Computed values

When Ni6(P3O10)(P2O7)2 [P21/m] is calculated with r²SCAN+U (remark: not an altermagnet), the spin polarisation of a current along its best direction is 0.00 %, the largest altermagnetic splitting is 0.00 eV and the mean altermagnetic splitting is 0.000 eV.
We ran r2SCAN on B₂Fe₇Sc₃ [P6₃/mmc] and found that its largest atomic moment is 2.64 μB, its magnetisation is 0.97 T, its size of the spin polarisation at Fermi level is 5.3 % and its lead of parallel spins over the best other order is 19 meV per magnetic atom.
We ran r2SCAN on NdNiRu [Imma] and found that its bulk modulus is 139 GPa.
When Gd6NiTe2 [P-62m] is calculated with r2SCAN, the shear modulus is 26 GPa and the Young's modulus is 67 GPa.